Computed values

At the r2SCAN level, an O atom (bonded to 1 In and 2 Ga; 4.00 Å from the defect) at interstitial H (charge +1; as a hydroxyl; nearest metals Zn at 2.5 Å, Ga at 2.5 Å, Zn at 2.5 Å, Ga at 2.7 Å and Zn at 3.0 Å) in low-density amorphous structure of InGaZnO4 at 5.53 grams per cubic centimetre (remark: such values missed their lab check; a learned potential made the glass) shows a ¹⁷O NMR quadrupolar coupling parameter C_Q of 4.89 MHz and an EFG asymmetry parameter η of 0.11.